gas-phase dipolar dissociation e⁻ + TaCl5(AsH3) → TaCl5⁻ + AsH3⁺ + e⁻ | CCSD(T)//ωB97X-D3(BJ) (remark: not checked against measurements) | 0 K thermochemical limit for the reaction 7.58 eV
gas-phase ion-pair formation e⁻ + SnH2(NMe2) → SnH2⁻ + NMe2⁺ (rearranged) + e⁻ | ωB97M-V//ωB97X-D3(BJ) (remark: not checked against measurements) | 0 K thermochemical limit for the reaction 6.17 eV